First-principles data

crystal, case, functional, remark, segregation energy from the film's middle (negative if favorable) [eV per Y]
a free-standing (101) film of 6 cation layers cut from tetragonal (P42/nmc) Hf0.5Zr0.5O2, "indexed on a 3.6 × 3.6 × 5.2 Å cell, Hf and Zr in alternate planes, 1×2 cell, bare, doped with 2 Y for Hf and 1 O vacancy per 90 Å² cell, dopants in the second cation layer at the face with the lower vacuum level before doping", PBEsol on r2SCAN+rVV10 geometries, the same calculation in r2SCAN+rVV10 missed its lab check, -0.479